Calculated properties

formula & space group & functional & remark & E_f [eV atom⁻¹] \\
\hline
TiNbSi4 & No. 38 & DFT-PBE & doubtful: it includes the strain energy of another functional's geometry & -0.5 \\